First-principles data

monoclinic Se5S (space group C2, #5) by r²SCAN -> mass density 4.08 g/cc, energy above the lowest-energy combination of other phases 18 meV/atom, cohesive energy 2.58 eV/atom